At the GGA-PBE level, Sn2Co [I4/mcm] (remark: doubtful: it includes the strain energy of another functional's geometry) shows a formation energy from the elements of 0.0 eV per atom.
At the GGA-PBE level, C₅Si₃Ta₂ [P3m1] shows a density of states within about 0.2 eV of the Fermi energy of 0.216 states/eV per atom.
According to GGA-PBE, N₂NbTi [P6̄m2] (keeping the TiMoN₂ lattice) has a calculated energy band gap of 0.0 eV.
According to CHGNet 0.3.0 (machine-learned potential), TaTi [Pmmn] has a volume per atom of 18 Å³/atom.